Calculated properties

Crystal & Functional & Remark & Magnetization M [μB/atom] \\
\hline
X1-Sm$_2$SiO$_5$ & r2SCANh & 4f moments left out & 0.0 \\